compound & space group & system & theory & remark & result & measured \\
\hline
HgInPSe & R3m & (11-20) surface, 10.5 Å film & HSE06 & - & ionization energy 5.76 eV & - \\
Ir$_3$Y$_2$Zr & P6$_3$/mmc & - & r2SCAN & - & calculated band gap 0.00 eV & - \\
Cl$_4$F$_2$Rb$_2$V & C2/m & O incorporated on the Cl sublattice (O$_{\mathrm{Cl}}$) (site 1 of 2), 1 in every 16 substituted & PBEsol & - & calculated gap between filled and empty levels 0.287 eV & - \\
As$_2$AuCs$_3$K$_2$ & R-3m & (11-20) slab, 8.9-Å-thick slab & HISS & - & calculated smallest direct gap 0.633 eV & - \\
VNbO4 & P2/c & (001) surface, 7.5 Å film & HSE06 & - & net magnetic moment 0.33 μB/atom & - \\
F$_4$Ge$_2$O & Cc & neutral interstitial H atom (H$_{\mathrm{i}}$), relative to the pure elements, supercell of 28 atoms & r²SCAN+rVV10 & - & formation energy 0.69 eV & - \\
Cu$_2$Ni$_3$Ru & P3m1 & - & r2SCAN & - & net magnetic moment 0.37 μB/atom & - \\
Mg$_2$PbS$_4$Sn & P2/m & neutral Sn self-interstitial (Sn$_{\mathrm{i}}$), 32-site supercell & mBJ & - & calculated widest gap near the Fermi level 0.626 eV; calculated gap between filled and empty levels 0.626 eV & - \\
Al$_3$NiPtRu & P4mm & Zn incorporated on the Pt sublattice (Zn$_{\mathrm{Pt}}$), 1 in every 4 substituted & r2SCAN & - & density of states within about 0.4 eV of the Fermi level 0.319 states/eV per atom & - \\
Ge2SSe & - & sheet & r2SCAN & - & ionization energy 4.49 eV & - \\
AlBTa & C2/c & Ga incorporated on the B sublattice (Ga$_{\mathrm{B}}$), 1 in every 10 substituted & r2SCAN & - & density of states within about 0.4 eV of the Fermi level 0.329 states/eV per atom & - \\
GaPtTi & P6$_3$/mmc & (11-20) slab, 6.5-Å-thick slab & PBEsol & - & work function 4.85 eV & - \\
Ag$_2$Pd$_3$ & Fmmm & - & PBEsol & - & volume 15.3 Å³/atom & - \\
Al$_2$Mn & Fddd & - & PBEsol+DMFT & - & largest lasting moment of a d shell in the paramagnet 1.110 μB; largest instantaneous moment of a d shell 2.206 μB; mass enhancement of the quasiparticles 2.214 & - \\
ordered Cd$_{0.8}$Zn$_{0.2}$S & Imm2 & - & PBEsol & doubtful & static dielectric constant 9.8 & - \\
AsCuF$_5$ & C2/c & ultrathin sheet, thickness of 2 layers & HSE06+D3 & not the ground state & net magnetic moment 0.14 μB/atom & - \\
ordered FeGe$_{0.5}$Si$_{0.5}$ & P4/mmm & - & HSE06 & - & calculated band gap 0.00 eV & - \\
Li2BaMnV2O8 & P-3 & neutral O vacancy (4-fold site), 42-atom cell & r2SCAN & - & largest shift of a host atom 0.172 Å & - \\
LaIrPdSb2 & Cmme & Pb substituting for Sb (4-fold site), 1 in 12 & mBEEF & doubtful: it includes the strain energy of another functional's geometry & substitution energy 1.20 eV & - \\
InSn$_3$Ti$_{12}$ & Pmmm & neutral Ti vacancy (V$_{\mathrm{Ti}}$) (site 3 of 5), relative to the pure elements, supercell of 32 atoms & SCAN+rVV10 & doubtful: it includes the strain energy of another functional's geometry & formation energy 2.01 eV & - \\
B$_3$Ga$_5$Ta$_2$W$_4$ & C2 & - & r2SCAN & - & volume 13.9 Å³/atom & - \\
AlGa$_5$N$_5$P & P1 & - & HSE06 & - & volume 12.5 Å³/atom & - \\
beta-gallium(II) sulfide & P6$_3$/mmc & vanadium incorporated on the S sublattice, 1 in every 16 substituted & HSE06 & doubtful: the moment doesn't fit the electron count, so bands are partly filled on this k-mesh & calculated widest gap near the Fermi level 0.525 eV; calculated gap between filled and empty levels 0.000 eV; net spin moment of the cell 3.5 μB; largest spin moment on one atom 2.870 μB & undoped GaS (P63/mmc): band gap 2.5 eV \\
Al$_3$Sc$_4$Ti & P4/mmm & neutral Ti vacancy (V$_{\mathrm{Ti}}$), 32-site supercell & r2SCAN & - & density of states within about 0.4 eV of the Fermi level 0.542 states/eV per atom; spin polarisation near the Fermi level -2.20 %; net spin moment of the cell 9.604 μB; largest spin moment on one atom 1.580 μB & - \\
Sb$_2$OS$_2$ (antimony oxysulfide) & Cmc2$_1$ & (110) slab, 11.1-Å-thick slab & vdW-DF-cx & - & electron affinity 4.02 eV & - \\
MoSi7C8 & P3m1 & - & N12-SX & - & density of states within about 0.4 eV of the Fermi level 0.080 states/eV per atom & - \\
Ti3Ru8Al5 & I4mm & neutral Al vacancy (site 5 of 5), 32-atom cell & r²SCAN+rVV10 & - & density of states within about 0.4 eV of the Fermi level 0.747 states/eV per atom & - \\
BaPtZn3 & Cmc21 & (010) surface, 6.0 Å film & r2SCAN & - & mean distance to the nearest neighbour 2.679 Å; distance between the film's outermost nuclei 4.527 Å; shortest distance between two atoms 2.504 Å & - \\
V3C2 & P4/mbm & - & PET-MAD-S 1.6 (machine-learned potential) & - & formation energy -0.49 eV/atom & - \\
EuMg$_2$Si$_2$ & Fmmm & - & BEEF-vdW & - & density of states within about 0.4 eV of the Fermi level 0.927 states/eV per atom; spin polarisation near the Fermi level 66.55 %; largest spin moment on one atom 6.601 μB & - \\
SnS (tin monosulfide) & P2$_1$/m & - & PBEsol & - & onset of strong absorption (10 per μm) 1.156 eV; reflectance at 589 nm 54.28 %; refractive index at 589 nm 4.896; extinction coefficient at 589 nm 2.842; refractive index at 193 nm 1.071; extinction coefficient at 193 nm 1.975 & SnS (orthorhombic): refractive index 3.6 (single crystal, infrared, extrapolated to zero wavelength, excluding lattice and free-carrier parts, infrared reflection) \\
Al$_2$AsGaP$_2$ & Cm & neutral Ga self-interstitial (Ga$_{\mathrm{i}}$), relative to the pure elements, supercell of 36 atoms & vdW-DF3-opt2 & doubtful: it includes the strain energy of another functional's geometry & formation energy 3.30 eV & - \\